First-principles data

formula	system	functional	magnetic moment summed over the atomic spheres of the S2MoF3 at 27.66 fs [μ_B]	magnetic moment summed over the atomic spheres of the S2MoF3 at 60.35 fs [μ_B]	magnetic moment summed over the atomic spheres of the S2MoF3 at 99.58 fs [μ_B]	magnetic moment summed over the atomic spheres of the S2MoF3 at 158.42 fs [μ_B]
MoS2 monolayer with 2.9 added F atoms/nm²	recoil ejection of S2MoF3 from the surface, S2MoF3 launched as a whole with 4.113 eV along the outward normal, its S having 2 bonds to surface Mo and lying 3.93 Å below the outermost atom, 1.40 nm² surface cell, T = 0 K, single trajectory	r2SCAN molecular dynamics	0.00	0.00	0.01	0.23